r2SCAN predicts that monoclinic Mn2Au8Ga in C2/m, monoclinic has a states at the Fermi level of 0.28 per eV per atom.

r²SCAN+rVV10 gives tetragonal CsCdBr2F in P4/mmm, tetragonal a nearest neighbours (Cd–F) of 2.20 Å, a nearest neighbours (Cd–Br) of 2.81 Å and a nearest neighbours (Cs–Br) of 3.57 Å.

r2SCAN predicts that monoclinic Ag2HgTcF8 in P2/m, monoclinic has a net moment of 0.0 μB/atom.

r²SCAN+rVV10 predicts that RbKZn2Br6 in C2/c has a field gradient Vzz (Rb) of -1.89 ×10²¹ V/m², a field gradient's asymmetry (Rb) of 0.26, a quadrupole coupling size (Rb) of 6.10 MHz, a highest NQR line (Rb) of 3.08 MHz, a field gradient Vzz (K) of 1.90 ×10²¹ V/m² and a field gradient's asymmetry (K) of 0.74.

r²SCAN+U predicts that monoclinic AgCuFeF6 in C2/c, monoclinic has a bulk over shear modulus of 3.08, a longitudinal sound speed of 3.88 km/s, a transverse sound speed of 1.85 km/s, a mean sound speed of 2.08 km/s, a Debye temperature of 258 K and a minimum lattice thermal conductivity of 0.73 W/(m K).

r2SCAN predicts that rhombohedral CaIn(BO3)2 in R-3, rhombohedral has a field gradient Vzz (Ca) of -2.20 ×10²¹ V/m², a field gradient's asymmetry (Ca) of 0.00, a quadrupole coupling size (Ca) of 2.17 MHz, a highest NQR line (Ca) of 0.466 MHz, a field gradient Vzz (In) of -1.65 ×10²¹ V/m² and a field gradient's asymmetry (In) of 0.00.

r2SCAN gives tetragonal Ca2NiRuGe2 in P-4m2, tetragonal a quadrupole coupling size (Ni) of 4.28 MHz, a highest NQR line (Ni) of 2.14 MHz, a field gradient Vzz (Ru) of -2.08 ×10²¹ V/m², a field gradient's asymmetry (Ru) of 0.00, a quadrupole coupling size (Ru) of 23.2 MHz and a highest NQR line (Ru) of 6.95 MHz.

GW (G₀W₀@r²SCAN) gives Cs2YbCl4 in I4/mmm a quasiparticle weight at valence top of 0.56 and a quasiparticle weight at conduction bottom of 0.85.

HSE06 gives triclinic Gd6CrSi2S14 in P1, triclinic a calculated least direct gap of 1.69 eV.

r2SCAN predicts that orthorhombic Y3Ir3Si2 in Pnma, orthorhombic has a states at the Fermi level per eV per atom of its element (Y 4d) of 0.55, a states at the Fermi level per eV per atom of its element (Ir 5d) of 0.28 and a states at the Fermi level per eV per atom of its element (Si 3p) of 0.27.

r²SCAN+rVV10 predicts that NaCaBeCl5 in C2/c has an energy above hull of 39 meV/atom, a cohesive energy of 3.92 eV/atom and a density of 2.11 g/cm³.

r²SCAN + SOC predicts that monoclinic YTeO4F in C2/m, monoclinic has a r2SCAN gap with the coupling of 3.60 eV.

r2SCAN gives tetragonal Mg2FePd9 in P4/mmm, tetragonal a site moments (Fe) of 3.54 μB.

r2SCAN gives tetragonal Zr2TiN3 in I4/mmm, tetragonal a nearest neighbours (Zr–N) of 2.16 Å and a nearest neighbours (Ti–N) of 2.22 Å.

r2SCAN gives triclinic BiPd2O4 in P-1, triclinic a mean Bader charge (Bi) of 1.92 e, a mean Bader charge (Pd) of 1.04 e and a mean Bader charge (O) of -1.00 e.

r²SCAN+rVV10 shifted to the HSE06 gap predicts that Ba2MgS3 in Pnma has an onset of direct absorption at 1 per μm of 3.56 eV, a calculated onset above band gap of 0.38 eV, an onset of direct absorption at 10 per μm of 4.22 eV, a direct absorption at 589 nm of 0.00 per μm and an efficiency of an ideal solar cell 0.5 μm thick by direct absorption of 1.0 %.

r2SCAN predicts that hexagonal ZrPdZn4 in P6/mmm, hexagonal has a shear modulus of 55.8 GPa, a Young's modulus of 146 GPa, a Poisson ratio of 0.31, a density of 8.25 g/cm³, a hydrostatic bulk modulus of 125 GPa and a universal anisotropy index of 0.32.

r²SCAN + SOC predicts that C30H48O in P1 has a valence spin splitting of 0.00 meV and a conduction spin splitting of 0.00 meV.

r2SCAN gives orthorhombic YCuMgSe3 in Cmcm, orthorhombic a nearest neighbours (Cu–Se) of 2.42 Å, a nearest neighbours (Y–Se) of 2.83 Å and a nearest neighbours (Mg–Se) of 2.85 Å.

r²SCAN+rVV10 gives cubic terbium monotelluride (TbTe) in Fm-3m, cubic an electrons per atom (filled shells, Tb 5d) of 2.3, an electrons per atom (filled shells, Te 5s) of 1.6, a band centre from the Fermi level (filled shells, Te 5s) of -12.99 eV, an electrons per atom (filled shells, Te 5p) of 4.4 and a band centre from the Fermi level (filled shells, Te 5p) of -4.69 eV.

r2SCAN predicts that Sr2Pd3AgSb4 in P-4m2 has an electrons per atom (filled shells, Pd 4d) of 9.4, a band centre from the Fermi level (filled shells, Pd 4d) of -3.25 eV, an electrons per atom (filled shells, Ag 4d) of 9.8, a band centre from the Fermi level (filled shells, Ag 4d) of -5.16 eV, an electrons per atom (filled shells, Sb 5s) of 1.7 and a band centre from the Fermi level (filled shells, Sb 5s) of -9.54 eV.

r²SCAN+rVV10 gives triclinic C14H13N5O5S in P-1, triclinic a mean Bader basin volume (C) of 8.5 Å³, a mean Bader basin volume (H) of 5.5 Å³, a mean Bader basin volume (O) of 17.8 Å³, a mean Bader basin volume (N) of 13.4 Å³ and a mean Bader basin volume (S) of 5.7 Å³.

r2SCAN gives Sr2IrSi2 in C2/m (remark: metallic, and in good metals electrons carry most of the heat) a bulk over shear modulus of 1.47, a longitudinal sound speed of 4.22 km/s, a transverse sound speed of 2.52 km/s, a mean sound speed of 2.79 km/s, a Debye temperature of 289 K and a minimum lattice thermal conductivity of 0.62 W/(m K).

r²SCAN+U gives monoclinic Mg2CrWO6 in P21/c, monoclinic a mean Bader charge (Mg) of 1.77 e, a mean Bader charge (Cr) of 1.88 e, a mean Bader charge (W) of 2.87 e and a mean Bader charge (O) of -1.38 e.

r2SCAN predicts that rhombohedral Zn2InCr3S8 in R-3m, rhombohedral has an energy above hull of 22 meV/atom, a cohesive energy of 3.81 eV/atom and a density of 4.16 g/cm³.

r2SCAN gives Pt12In3Sb in P4/mmm a mean Bader charge (Pt) of -0.38 e, a mean Bader charge (In) of 1.14 e and a mean Bader charge (Sb) of 1.09 e.

r2SCAN gives orthorhombic YSn in Cmcm, orthorhombic an elastic constant (C11) of 114 GPa, an elastic constant (C12) of 31.2 GPa, an elastic constant (C13) of 69.7 GPa, an elastic constant (C22) of 154 GPa, an elastic constant (C23) of 19.7 GPa and an elastic constant (C33) of 118 GPa.

r2SCAN predicts that tetragonal Sr2Zn4Ga3Ge in P-4m2, tetragonal has an absorption of a small sphere in water (400 to 700 nm) of 17 μm²/μm³ and an absorption of a small sphere in water (700 to 1350 nm) of 6.6 μm²/μm³.

r²SCAN+rVV10 predicts that triclinic C9H9ClN2O2 in P-1, triclinic has a field gradient Vzz (Cl) of 33.6 ×10²¹ V/m², a field gradient's asymmetry (Cl) of 0.20, a quadrupole coupling size (Cl) of 66.5 MHz and a highest NQR line (Cl) of 33.4 MHz.

r2SCAN gives tetragonal NiSiAsO in P4/nmm, tetragonal an electrons per atom (filled shells, Ni 3d) of 8.8, a band centre from the Fermi level (filled shells, Ni 3d) of -2.61 eV, an electrons per atom (filled shells, Si 3p) of 1.3, a band centre from the Fermi level (filled shells, Si 3p) of -5.43 eV, an electrons per atom (filled shells, As 4s) of 1.8 and a band centre from the Fermi level (filled shells, As 4s) of -11.24 eV.

r²SCAN+rVV10 predicts that tetragonal Cs4HTeBr in I4mm, tetragonal has an energy above hull of 59 meV/atom, a cohesive energy of 2.53 eV/atom, a density of 4.00 g/cm³ and a formation energy with spin-orbit coupling of -1.177 eV/atom.

r²SCAN+rVV10 predicts that TlAgPuTe3 in Cmcm has a mean electron mass of 3.40 m_e.